Calculated properties

compound	space group	theory	computed energy band gap [eV]
Br2InTl	R-3m	r²SCAN+rVV10	1.7